First-principles data

[TASK] O-site N with added F close to the a-HfO2/a-In2O3 interface, in the amorphous In2O3, 0.6 Å away from interface 1 (remark: one site in one model; a metastable level in HSE06; the glass itself may hold the carrier; the defect moves or rebonds away from this site; an unsure charge correction; its depth differs with its charge; the same calculation in HSE06 missed its lab check): trap energy ET − EV for the +4/+3 transition, with respect to the a-In2O3 valence band = 1.68 eV
[DD-r2SCAN] monoclinic HfO2, In on the Hf site complexed with Ti on the Hf site, energetically preferred configuration in each charge state (remark: the pair may not be bound; the supercell may bias an open shell's anisotropy; not checked against measurements): dE_f/dε_∥ ((001) biaxial strain, tension positive, charge state -3, EF = E_VBM) = -191 meV/%, linear coefficient of E_f(ε) for uniaxial stress in the [100] direction, ε > 0 in tension, charge state -3, εF at the VBM = -185 meV/%
[DFT-HSE06] regular Hf–O bond near the HfO2/Si(001) interface, 1.7 Å into the amorphous HfO2 from interface 1, the upper (001) face of Si against HfO2, total charge 0, reaction: among the atoms of Hf-O + HF, a step that breaks Si-O, O-Hf, O-H and Hf-F and forms Si-F, O-H and O-Hf (remark: one path at one site in one model; not checked against measurements): EFS − EIS = 1.45 eV
[r2SCAN+rVV10 on rev-vdW-DF2 geometries] adsorbate-free Pt(111) surface, ordered monolayer of the phosphonic acid C10H6F17O3P (R-PO(OH)2 → RPO3H* + ½ H2, R = 1H,1H,2H,2H-perfluorodecyl), packing density 3 molecules/nm², 1 per supercell (remark: not checked against measurements): SAM formation energy per molecule vs the unfunctionalized surface and gas-phase precursor (negative if exothermic) = -1.91 eV, work function Φ of the uncoated substrate = 5.84 eV
[r2SCAN with HSE06 band edges] rhombohedral LaAlO3, Pt on the La site: zero-phonon line for electron capture in charge state 0 = 2.70 eV, E_rel (e⁻ capture at q = 0) = 1.18 eV, ⟨ħω⟩ (e⁻ capture, initial q = 0) = 69 meV, lower bound on the Huang–Rhys factor S for electron capture in charge state 0 = 17.2, classical electron capture barrier for charge state 0 = 0.49 eV, luminescence band width at room temperature for capture of an electron by the defect with charge 0 = 0.72 eV
[rev-vdW-DF2//r2SCAN+rVV10] bulk MnCl2 crystal in R-3m, etch reaction MnCl2(s) + 2 CNCH3(g) → MnCl2(CNCH3)2(g) (remark: only r2SCAN+rVV10 has a lab check's verdict): ΔE_overall per atom removed = 0.08 eV
[r2SCAN+rVV10] 4H-SiC(000-1)–H (one H per topmost C) after Br substitution at 12.2 sites per nm², 0.98 nm² supercell (remark: a rebuilt layer, which a real surface needn't reach; on the hexagonally stacked one of this polytype's two terraces): mean net atomic charge (Bader) of added Br with 1 Si neighbours = -0.71 e, mean Br-Si bond distance for added Br coordinated to 1 Si = 2.171 Å
[LAK on r2SCAN geometries] In-Zn-O in the amorphous phase (In:Zn at. ratio 5:1), O atom (bonded to 4 In; 2.46 Å from the defect) at an O vacancy (charge +2; the missing O was bonded to 3 In; nearest metals In at 2.3 Å, In at 2.5 Å, In at 2.8 Å, In at 3.2 Å and In at 3.2 Å) (remark: such values missed their lab check; a learned potential made the glass): oxygen-17 quadrupolar coupling C_Q = -2.60 MHz
[CCSD(T)//ωB97X-D3(BJ)] reaction of Sn(OH)Cl3 with H2O to form Sn(OH)2Cl2 and HCl in the gas phase (remark: the same calculation in ωB97M-V missed its lab check on activation energies; the saddle lies below the separated products; its basis overbinds saddles with such heavy atoms, so the barrier is probably too low): enthalpy of activation at 298 K (singlet pathway, from separated reactants) = 49.8 kJ mol⁻¹
[DFT-r2SCAN] P42/nmc-phase ZrO2 whose cation sites are 6.25% La and whose O sites are 1.56% vacant, the vacancies compensating the dopant, -2% biaxial strain relative to the polar phase's (111) plane, lowest-energy orientation for this phase, one Zr30La2O63 SQS cell (remark: the same calculation in r2SCAN+rVV10 missed its lab check): relative energy (polar Pca2_1 film = 0) = -20.6 meV per formula unit
[r2SCAN+rVV10] bare AlN(10-10) surface, C atom (bonded to 3 H and Pt; C-Pt 2.05 Å; one of 2 alike) of adsorbed Pt(MeCp)Me3 (with a ligand detached from its metal), coverage = 1.08/nm2 (remark: partly dissociated, with a bond stretched by over 18%): bond length d(C-H) = 1.09 Å, z − z(top heavy atom of the adsorbate-free surface) = 3.5 Å
[DFT-PBEsol] Pca2₁ Hf0.5Zr0.5O2 with 6.25% Sn on the cation sites, film orientation (111), +2% biaxial strain, single quasi-random Hf15Zr15Sn2O64 supercell, lowest unconstrained path located for switching 32 formula units (remark: not checked against measurements): polarization reversal barrier = 36.2 meV per formula unit